gaseous Fe(CO)2(NO)2, name: dicarbonyldinitrosyliron by ωB97M-V//ωB97X-D3(BJ) (remark: spin-contaminated) => C 2p share of the orbital emptied by vertical ionization 12 %, O 2p share of the orbital emptied by vertical ionization 10 %, root-mean-square radius of the orbital emptied by vertical ionization 1.4 Å
gaseous GaCl2(hfac), name: dichloro(hexafluoroacetylacetonato)gallium by ωB97M-V//ωB97X-D3(BJ) => C 2p share of the orbital emptied by vertical ionization 55 %, O 2p share of the orbital emptied by vertical ionization 37 %, Cl 3p share of the orbital emptied by vertical ionization 4 %, root-mean-square radius of the orbital emptied by vertical ionization 1.8 Å